Computed values

Task: estimate the MACE-MPA-0 (machine-learned potential) result for CaCdSn in P-62m.
Answer: formation energy -0.51 eV/atom